Compound; Space group; Case; Method; Remark; Result
Li5MgMn2N3S; Pc, #7; -; r2SCAN; -; "shear modulus 53 GPa; Young's modulus 129 GPa"
C2Cr2GeMn4Si; Amm2, #38; -; r²SCAN+DMFT at 600 K with a fixed double counting; -; magnetic ions' share of the states at the poorer edge of the gap by DMFT, taken as 0 if there is no gap or a wide band sets it 0.00 %
BaCrMnO6; P6_3mc, #186; -; r²SCAN+U; -; formation energy -1.95 eV/atom
GaSi2Zr; Cmcm, #63; -; r2SCAN; -; net magnetic moment 0.00 μB/atom
terbium trihydride; Pmmn, #59; -; HSE06; 4f levels left out; calculated least direct gap 1.84 eV
AlB4Fe2Mn2; Immm, #71; u: 6.8, double counting: fixed, bands: r2scan, kelvin: 600; r²SCAN+DMFT at 600 K with U = 6.8 eV and a fixed double counting, paramagnetic; -; "paramagnet's gap by DMFT 0.0 eV; paramagnet's largest lasting local moment along one axis by DMFT 0.89 μB; largest instantaneous local moment along one axis by DMFT 1.87 μB"
Fe9Si; P4/mmm; (103) surface; r2SCAN; -; work function 4.31 eV
B18Cl32Co3N18Ni4V9; P3m1, #156; -; r²SCAN+rVV10; -; bulk modulus 55 GPa
Cu7O6V2; P-3, #147; -; r²SCAN+U; -; calculated band gap 0.00 eV
Si3BC3S; P-3m1; -; diffusion Monte Carlo on cohesion (with LDA's fixed nodes); -; cohesive energy by diffusion Monte Carlo 6.10 eV per atom
BP5Si3; P222, #16; -; r²SCAN+rVV10; -; net magnetic moment 0.00 μB/atom
In2PbTe4; P4/nbm, #125; -; r²SCAN+rVV10; -; net magnetic moment 0.00 μB/atom